Within GW (G0W0 from PBEsol), Al$_{2}$O$_{3}$ (R$\bar{3}$) (+1.6% equibiaxial strain in (0001)) is found to have a theoretical band gap of 7.96 eV. In the lab, unstrained Al2O3 (phase not stated) shows a band gap of 8.7 eV.
Within r2SCAN, SrAl$_{2}$B$_{2}$O$_{7}$ (R32) (remark: doubtful) is found to have a m$_{h}$* (harmonic average over directions) of 4.684 m0.
Hf$_{3}$SnO$_{8}$ (P$\bar{4}$m2) was studied in HSE06@PBE, where its theoretical band gap equals 4.16 eV.
Within PET-MAD-S 1.6 (machine-learned potential), ZrN (Fm$\bar{3}$m) (in the unit cell of InN) is found to have a polycrystalline longitudinal sound velocity of 7.226 km s⁻¹, a polycrystalline transverse sound velocity of 4.231 km s⁻¹ and a Debye temperature (elastic) of 600.3 K. In experiments on unstrained ZrN (Fm-3m), the Debye temperature is 515 K (calorimetric).
Ga$_{2}$BAs$_{3}$ (P3m1) (+3.6% equibiaxial strain in (10$\bar{1}$0)) was studied in PBE, where its strain energy per atom equals 24.93 meV/atom and its direction-averaged in-plane stress σ$_{ip}$ (positive for tension) equals 5.208 GPa.
Within r2SCAN, Ba$_{2}$ZrSnO$_{6}$ (P4/mmm) (-1.2% equibiaxial strain in (001)) (remark: doubtful) is found to have a m$_{h}$* (harmonic average over directions) of 1.474 m0.
Within WC, RuPtMn2 (F-43m) (remark: not the ground state; doubtful: it includes the strain energy of another functional's geometry) is found to have an E$_{form}$ of 0.23 eV atom⁻¹.
Within PBEsol, ordered Zr$_{0.25}$Ti$_{0.75}$Si$_{0.75}$Ge$_{0.25}$ (Pm) (+1.5% biaxial strain in (010), no Poisson relaxation) is found to have an average DOS within approximately ±0.2 eV of the Fermi level of 0.323 states/eV per atom, a strain energy per atom of 7.136 meV/atom and a direction-averaged in-plane stress σ$_{ip}$ (positive for tension) of 4.803 GPa.
orthorhombic Ni$_{2}$Ge (sheared by +4.5% between the [010] and [001] axes) was studied in PBE (remark: doubtful: the average over energy may be far from the value at the Fermi level itself, and can even change the other way), where its average DOS within approximately ±0.4 eV of the Fermi level equals 0.485 states/eV per atom.
MgMn3S4 (P-4m2) was studied in LDA, where its volume equals 19.6 Å³/atom.
Within RPBE, TaV$_{2}$N$_{3}$ (P$\bar{6}$m2) (in the unit cell of TaNb$_{2}$N$_{3}$) is found to have a theoretical band gap of 0.00 eV.
A sheet of HfZrSe4 was studied in r2SCAN, where its m$_{h}$* (harmonic average over directions) equals 0.190 m0.